Q: What does PBE give for tetragonal BaRh$_2$Al$_2$ [I4/mmm]?
A: The heat of formation is -0.7 eV atom⁻¹.

Task: estimate the r2SCAN+rVV10 result for hexagonal CaCu [P6$_3$/mmc].
Answer: heat of formation -0.1 eV atom⁻¹

Q: What does r2SCAN+rVV10 give for Tl4OF2 [C2/m]?
A: The heat of formation is -1.3 eV atom⁻¹.

Task: estimate the r²SCAN result for orthorhombic NaCuThTeS$_2$ [Cmcm].
Answer: heat of formation -1.4 eV atom⁻¹

Q: What does r2SCAN+rVV10 give for vacancy-ordered double perovskite Rb2PtBr6 [Fm-3m]?
A: The heat of formation is -1.2 eV atom⁻¹.

Task: estimate the r2SCAN+rVV10 result for orthorhombic NaLiAg$_2$Te$_2$ [Pmc2$_1$].
Answer: heat of formation -0.6 eV atom⁻¹

Task: estimate the r²SCAN result for rhombohedral silver chromium disulfide [R3m].
Answer: heat of formation -0.7 eV atom⁻¹

Q: What does r²SCAN give for CaNiAsH2 [P63/mmc]?
A: The heat of formation is -0.6 eV atom⁻¹.

Q: What does HSE06 give for trigonal PbAs$_2$O$_6$ [P$\bar{3}$1m]?
A: The heat of formation is -1.3 eV atom⁻¹.

Q: What does r²SCAN give for SmH3 [I4/mmm]?
A: The heat of formation is -0.6 eV atom⁻¹.

Q: What does r2SCAN+rVV10 give for tetragonal TlPbTe$_2$F$_2$ [P4mm]?
A: The heat of formation is -1.3 eV atom⁻¹.

Q: What does r2SCAN+D4 give for rhombohedral Li$_4$AlH$_3$O$_2$ [R$\bar{3}$m]?
A: The heat of formation is -1.5 eV atom⁻¹.